Calculated properties

formula	symmetry	system	functional	result	measured
Y6C3Se2S	C2/m	+1.5% biaxial strain in the (001) plane	DFT-r2SCAN	a-axis lattice constant 6.601 Å; cell parameter along the b axis 11.43 Å; c lattice constant 6.808 Å; crystallographic density Dx 5.187 g cm⁻³; average nearest-neighbor distance ⟨dNN⟩ 2.639 Å; shortest Se–neighbor distance in the first coordination shell 2.913 Å	-
BaAl2O4	P6322	+3% uniaxial strain along [0001]	DFT-HSE06	a-axis lattice constant 5.176 Å; c lattice constant 9.154 Å; crystallographic density Dx 3.992 g cm⁻³; average nearest-neighbor distance ⟨dNN⟩ 1.923 Å; shortest O–neighbor distance in the first coordination shell 1.751 Å; distance from O to its farthest first-shell neighbor 1.772 Å	unstrained BaAl2O4 (P63): density = 3.99 g/cm³; unstrained BaAl2O4 (P6322): a = 5.224, c = 8.795 Å
Ir2Pt	No. 139	-	DFT-r2SCAN	a-axis lattice constant 2.734 Å; c lattice constant 11.71 Å; crystallographic density Dx 21.98 g cm⁻³; average nearest-neighbor distance ⟨dNN⟩ 2.681 Å	-
AgInAu2Sn2	R3m	-	DFT-r2SCAN	a-axis lattice constant 4.616 Å; c lattice constant 22.69 Å; crystallographic density Dx 10.16 g cm⁻³; average nearest-neighbor distance ⟨dNN⟩ 2.793 Å	-
CdZn2S2Se	No. 21	+1.5% biaxial strain in the (001) plane	DFT-HSE06	a-axis lattice constant 3.872 Å; cell parameter along the b axis 7.148 Å; c lattice constant 9.005 Å; crystallographic density Dx 5.148 g cm⁻³; average nearest-neighbor distance ⟨dNN⟩ 2.449 Å; shortest Cd–neighbor distance in the first coordination shell 2.582 Å	-
LaNiO4	No. 2	-2% uniaxial strain along [001]	DFT-PBEsol	a-axis lattice constant 3.938 Å; cell parameter along the b axis 3.944 Å; c lattice constant 5.709 Å; crystallographic density Dx 5.701 g cm⁻³; average nearest-neighbor distance ⟨dNN⟩ 1.774 Å; shortest La–neighbor distance in the first coordination shell 2.417 Å	-
ordered Sc0.5In0.5N	No. 115	-0.75% uniaxial strain along [001]	DFT-r2SCAN	a-axis lattice constant 3.525 Å; c lattice constant 4.844 Å; crystallographic density Dx 5.180 g cm⁻³; average nearest-neighbor distance ⟨dNN⟩ 2.122 Å; shortest N–neighbor distance in the first coordination shell 2.105 Å; distance from N to its farthest first-shell neighbor 2.173 Å	-
MgHgZnS3	No. 156	-	DFT-r2SCAN	a-axis lattice constant 3.997 Å; c lattice constant 9.821 Å; crystallographic density Dx 4.723 g cm⁻³; average nearest-neighbor distance ⟨dNN⟩ 2.409 Å	-